Computed values

Cu2CrS4 (P-42m), (001) surface, no spin
functional: r2SCAN+rVV10
ionisation energy: 5.59 eV

spinel Ga2ZnO4
functional: r2SCAN
maximum eigenvalue of the hole effective-mass tensor: 2.07 m₀
splitting between the top two valence bands at the VBM: 0.37 eV
minimum VB1–VB2 splitting over states near the VBM: 0.00 eV
abs(E_v↑ − E_v↓): 0.00 eV

Ba15SrMn8I48 (P1)
functional: r2SCAN+U+rVV10
B_0: 21 GPa

Hf5Sn2 (P-3m1), (11-21) surface
functional: r2SCAN
surface energy per unit area: 1.57 J/m^2

AlAgGeSe4 (I-4)
functional: the study of doping limits (r2SCAN+rVV10, against HSE06's band edges)
E_CBM − E_pin for n-type doping: 0.76 eV
p-type pinning level E_pin − E_VBM: 0.52 eV
higher of the two doping limits, each measured into the gap from its band edge: 0.76 eV

Hg2GeSe4 (I-4), gap: HSE06, wavelength: 589, thickness: 500
functional: r2SCAN+rVV10 with independent particles and HSE06's gap, at long wavelengths
n(0) (IPA): 3.00
long-wavelength birefringence in the independent-particle approximation: 0.085

TlPd3 (Pm-3m)
functional: r2SCAN
formation energy per atom: -0.21 eV per atom

(1 1 0) Tl3NaSe4 surface (P4/mcc)
functional: r2SCAN
surface energy per unit area: 0.17 J/m^2

(1 1 0) InMg2SbN4 surface (Pmn21)
functional: r2SCAN+rVV10
surface energy per unit area: 1.59 J/m^2

InF (Pbcm)
functional: r2SCAN+rVV10
theoretical density: 5.90 g/cm³
energy above the lowest-energy combination of other phases: 32 meV/atom
E_coh: 3.60 eV per atom

(11-20) MoMg3O6 surface (R3)
functional: r2SCAN+rVV10
E_vac − E_CBM (semilocal DFT): 4.94 eV
ionisation energy I at the semilocal level: 7.74 eV

Ca16Ge15O48N (P-1)
functional: r2SCANh
remark: the magnetic order is undecided
magnetization M: 0.01 Bohr magnetons per atom

Mo2GdKO8 (P-1)
functional: r2SCAN+U
remark: the magnetic order is undecided
magnetization M: 0.00 Bohr magnetons per atom

(1 0 0) Ru2MgLa2 surface (P4/mbm)
functional: r2SCAN
surface energy per unit area: 0.79 J/m^2

Pd48GeP15 (Cm)
functional: r2SCAN
B_0: 153 GPa

HfLa2O5 (Pnma)
functional: HSE06
theoretical smallest direct band-gap energy E_g,dir: 5.32 eV
bandgap calculated with spin–orbit coupling (SOC): 5.31 eV
theoretical density: 7.19 g/cm³
energy above the lowest-energy combination of other phases: 27 meV/atom

DyPdGe (Imm2)
functional: r2SCAN
B_0: 109 GPa

(1 2 0) InGd3Si surface (Cmmm)
functional: r2SCAN
WF: 3.57 eV

(01-18) Zr2GeTe surface (R3m)
functional: r2SCAN
surface energy per unit area: 1.05 J/m^2

Sb4TeS2 (R-3m)
functional: r2SCAN+D4
B_0: 35 GPa

Sr2Bi2S5 (Pnma)
functional: HSE06
theoretical band gap E_g: 1.82 eV

Ru9CoMn3 (P1)
functional: r2SCAN
theoretical density: 10.77 g/cm³
energy above the lowest-energy combination of other phases: 141 meV/atom
E_coh: 5.40 eV per atom
density of states at the Fermi energy: 0.86 per eV per atom

TaTi3N2 (Cmcm)
functional: r2SCAN
magnetization M: 0.00 Bohr magnetons per atom

(1 1 0) Heusler InCu2Sc surface (Fm-3m)
functional: r2SCAN
WF: 4.06 eV